{"formula": "LiRh2O4 (001)", "sg": "P2/m", "xc": "RPBE", "remark": "relaxed again to a c axis 8% longer than its try's", "energy of oxygen adsorption with the revised Perdew–Burke–Ernzerhof (RPBE) functional [eV]": 3.52}